Simulation summary

| compound | symmetry | system | theory | remark | result |
|---|---|---|---|---|---|
| gaseous Pd(hfac)2⁻ | - | doublet, anion of: bis(hexafluoroacetylacetonato)palladium | ωB97X-D3(BJ) | - | Hirshfeld charge on the Pd atom 0.52 e; Hirshfeld charge on each hexafluoroacetylacetonato ligand -0.76 e; Hirshfeld spin population on the Pd atom 0.83; Hirshfeld spin population on each hexafluoroacetylacetonato ligand 0.09 |
| free pair of neutral lithium and krypton atoms | - | lowest state found, referenced to the free atoms | scalar-relativistic Hartree-Fock | not checked against measurements | interaction energy (2.4 Å apart) 0.404 eV; interaction energy (2.6 Å apart) 0.298 eV; interaction energy (2.8 Å apart) 0.235 eV; interaction energy (3 Å apart) 0.189 eV; interaction energy (3.25 Å apart) 0.142 eV |
| rhombohedral barium titanate | R3m | substitutional Fe impurity at the Ba site (FeBa) | r2SCAN | - | Bader charge of the Fe atom (defect charge +2) 1.80 e; Bader charge of the Fe atom (defect charge +1) 1.54 e; Bader charge of the Fe atom (defect charge 0) 1.37 e |
| amorphous In-Ga-Zn-O (In:Ga:Zn = 2:2:1) | - | H atom (of a hydroxyl; nearest O at 1.010 and 1.49 Å; its O has Ga at 1.82 Å (which has 4 O), In at 2.13 Å (6 O)) at interstitial H (charge +1; as a hydroxyl; nearest metals Ga at 2.3 Å, Ga at 2.3 Å, Zn at 2.4 Å, Zn at 2.5 Å and In at 2.6 Å) | LAK on r²SCAN geometries | such values missed their lab check, which had only other elements; a learned potential made the glass; includes a lasting rearrangement of the glass | quadrupole coupling C_Q of ²H 0.153 MHz; field-gradient asymmetry η 0.17 |